DFT results

Task: estimate the RPBE//rev-vdW-DF2 result for CH₃CHCHC on the (211) surface of rhodium (remark: the same calculation in rev-vdW-DF2 missed its lab check).
Answer: formation energy with CH₄(g) and H₂(g) as reference states 4.00 eV

Task: estimate the PBEsol result for w-Ga₀.₇₅Sc₀.₂₅N:Lu with Lu at 12.5% of cation sites (fully relaxed, single Ga₃₀Sc₁₂Lu₆N₄₈ SQS, single domain) (remark: not checked against measurements).
Answer: piezoelectric stress coefficient e33 2.22 C/m², piezoelectric stress coefficient e31 -0.61 C/m², piezoelectric stress coefficient e15 -0.23 C/m² and effective piezoelectric stress coefficient e31,f of a clamped film -2.04 C/m²

Q: What does ωB97M-V//ωB97X-D3(BJ) give for the gas-phase dissociative ionization e⁻ + c-C4F7 → c-C4F6 + F⁺ + 2 e⁻ (parent molecule: heptafluorocyclobutyl radical) (remark: not checked against measurements)?
A: The thermodynamic energy threshold E_thr at 0 K is 19.72 eV.

Task: estimate the ωB97M-V//PBE0-D3(BJ) result for the gas-phase reaction SiF3(hmds) → SiF3 + hmds (hmds: bis(trimethylsilyl)amido) (remark: not checked against measurements).
Answer: bond dissociation enthalpy at 298 K 529.9 kJ/mol, reaction Gibbs energy, ΔrG, at T = 298 K and p = 1 bar 466 kJ/mol, reaction Gibbs energy, ΔrG, at T = 500 K and p = 1 bar 423 kJ/mol and reaction Gibbs energy, ΔrG, at T = 700 K and p = 1 bar 380 kJ/mol

Task: estimate the HSE06 (relaxed in HSE06) + transition-state theory with r²SCAN prefactors result for substitutional hydrogen on an oxygen site (H_O) in amorphous Ga₂O₃ (avg. over sites) (remark: a learned potential made the glass; not checked against measurements).
Answer: log₁₀ Γ (Γ in s⁻¹), minimum-barrier H hop between metal sites, charge +1, T = 100 °C -8.4, log₁₀ Γ (Γ in s⁻¹), minimum-barrier H hop between metal sites, charge +1, T = 250 °C -2.1 and log₁₀ Γ (Γ in s⁻¹), minimum-barrier H hop between metal sites, charge +1, T = 400 °C 1.3

Q: What does r²SCAN give for W₂N, amorphous phase (nonmagnetic calculation, bond cutoff 0.45 Å above the sum of the covalent radii) (remark: a learned potential made the glass)?
A: The average first-shell N-W distance is 2.11 Å and the mean d(W-W) is 2.98 Å.

Q: What does HSE06 give for a Zn-on-In substitution (ZnIn) in monoclinic ordered In₀.₁₂₅Al₀.₈₇₅N (Cm) (chemically ordered alloy, elemental reservoirs (Δμi = 0 for all species)) (remark: a lower state may be missing; not checked against measurements)?
A: The defect formation enthalpy with the Fermi energy at midgap is -0.15 eV, the thermodynamically stable charge state at EF = E_VBM + Eg/2 is -1 e, the formation energy at the VBM for charge state +1 is 1.10 eV, the formation energy at the VBM for charge state 0 is 1.27 eV and the formation energy at the VBM for charge state -1 is 2.12 eV.

Task: estimate the CCSD(T)//ωB97X-D3(BJ) result for GaCl(NH₂) → Ga(NH₂) + Cl (gas phase) (remark: not checked against measurements).
Answer: 0 K bond dissociation energy 2.38 eV

Q: What does harmonic transition-state theory on optB88-vdW//rev-vdW-DF2 give for the reaction Ta(Cp)* → Ta* + (Cp)* on N-terminated ε-TaN(10-11) (remark: the same calculation in rev-vdW-DF2 missed its lab check on barriers; the saddle has no imaginary mode on a rigid slab)?
A: The log10 of the forward rate coefficient in s⁻¹ at 200 °C is -19.4, the log10 of the forward rate coefficient in s⁻¹ at 300 °C is -13.9, the log10 of the forward rate coefficient in s⁻¹ at 400 °C is -10.1 and the log10 of the site-normalized backward rate constant in s⁻¹ at unit coverages, 300 °C is -1.9.

Task: estimate the rev-vdW-DF2 result for SiCl(CH₃)₃(ads) → Si(CH₃)₃(ads) + Cl(ads) on the Ni(111) surface.
Answer: transition-state Si–Cl bond length for the bond being broken 2.42 Å, imaginary frequency of the transition state (magnitude, rigid slab) 124 cm⁻¹, net adsorbate charge at the transition state from Bader analysis -0.04 e and ΔE_ZPE‡ for the forward reaction -0.01 eV

Q: What does r²SCAN+rVV10 give for a free-standing ZrO₂ slab (parent phase: polar orthorhombic Pca21, orientation: (101), cation layers: 8) (polarization along c, 2 F⁻ adsorbed on the positive surface and 2 O replaced by F on the negative surface per 37 Å² cell) (remark: not checked against measurements; the k-mesh can miss a band edge)?
A: The depth of the bulk conduction band minimum below the vacuum level of the positive polar face is 3.28 eV and the electron affinity χ of the negatively poled surface, referenced to the bulk conduction band minimum is 1.51 eV.

Task: estimate the optB88-vdW//rev-vdW-DF2 result for the surface reaction Si₃H₈* → SiH₃SiHSiH₃* + H* on the Si-terminated IrSi(011) surface (axes b < a < c) (remark: the same calculation in rev-vdW-DF2 missed its lab check; it probably has a faster way to split; no saddle was found on the path; the top lies below the separated reactants or products).
Answer: ΔE_max of the proposed path vs. adsorbed reactant -0.01 eV and apparent activation energy along the proposed path, relative to the reactant in the gas phase -0.64 eV

Task: estimate the r²SCAN result for an As–C defect pair (AsSi–CSi) in 4H-SiC (4H polytype, charge +1, C1 symmetry, local vibrational mode: the highest of 6 found about its light atoms, mostly of atoms other than the defect's C, in a phonon gap) (remark: its lab check passed, but had no case like this; the defect has a further local mode, which wasn't calculated).
Answer: harmonic wavenumber 717 cm⁻¹

Q: What does ωB97X-D3(BJ) give for gaseous EtNH2⁺ (doublet, cation of: ethylamine)?
A: The minimum C-H bond length is 1.090 Å, the largest carbon–hydrogen bond length is 1.109 Å, the d(C–C) is 1.513 Å, the length of the C–N bond is 1.416 Å and the length of the N–H bond is 1.021 Å.

Q: What does r²SCAN-D4/SMD//B3LYP-D4 with 12 explicit outer waters give for the deprotonation of [TaCl(OH)₄(H₂O)] to [TaOCl(OH)₃(H₂O)]⁻ and H⁺ in aqueous solution (remark: the same calculation in ωB97M-V/SMD missed its lab check; the method's mean absolute error on like measurements is 2.6 log units)?
A: The negative base-10 logarithm of the acid dissociation constant at 25 °C is 2.9.

Q: What does r²SCAN give for interstitial Ti in BN (F-43m)?
A: The nearest-neighbor Ti-N distance (charge state +4) is 1.74 Å, the nearest-neighbor Ti-N distance (charge state +2) is 1.64 Å, the nearest-neighbor Ti-B distance (charge state 0) is 1.88 Å and the nearest-neighbor Ti-B distance (charge state -1) is 1.86 Å.